{"formula": "Cu4O10Si3", "sg": "I41/amd, tetragonal", "xc": "r2SCAN+U", "rigidity modulus [GPa]": 43, "modulus of elasticity [GPa]": 113}
{"formula": "chromium iron boride (CrFe3B3)", "sg": "Pnma, orthorhombic", "xc": "r2SCAN meta-GGA", "rigidity modulus [GPa]": 165, "modulus of elasticity [GPa]": 401}
{"formula": "Co-Cu compound CoCu", "sg": "P-3m1, trigonal", "case": "double counting: fixed, bands: r2scan, kelvin: 600", "xc": "r2SCAN+DMFT at 600 K with a fixed double counting", "magnetic-ion PDOS normalized to the total DOS at the poorer DMFT gap edge (0 when the gap is absent or determined by a wide band) [%]": 0.00}
{"formula": "B17C5", "sg": "P1, triclinic", "xc": "HSE06 hybrid DFT", "calculated band gap E_g [eV]": 4.06}
{"formula": "Rb3AsTeSeS2", "sg": "P21/c", "xc": "DD-RSH-CAM with spin-orbit coupling", "calculated DD-RSH-CAM direct–fundamental gap difference E_g,dir − E_g [eV]": 0.00}
{"formula": "CGaN3Zn", "sg": "P2221, orthorhombic", "xc": "r2SCAN+rVV10", "theoretical density [g/cm3]": 4.28, "formation energy with respect to competing phases [meV atom⁻¹]": 81, "atomization energy per atom [eV/atom]": 4.74}
{"formula": "strontium niobium oxide (Sr2Nb2O5)", "sg": "I4/mmm, tetragonal", "xc": "r2SCAN meta-GGA", "V/N [Å³/atom]": 14.3}
{"formula": "tetragonal BiLaOS2", "case": "(001) surface", "xc": "r2SCAN+rVV10", "specific surface energy [J m-2]": 0.29}